With LDA, we obtain for YSc2N(11-20) surface in R-3m, #166 (9.7 Å film) a work function Φ of 2.43 eV.
With r2SCAN, we obtain for rock-salt USb(001) surface (12.2 Å film) (remark: doubtful: the run may have ended in a false, metastable or unconverged electronic or spin state) a work function Φ of 3.69 eV.
Calculations on NiIn6Bi2(10-10) surface in P-62m, #189 (6.9 Å film) with N12 yield a work function Φ of 3.85 eV.
Calculations on SrMg2Pt(11-20) surface in R3m, #160 (6.9 Å film) with r2SCAN+SOC yield a work function Φ of 2.81 eV.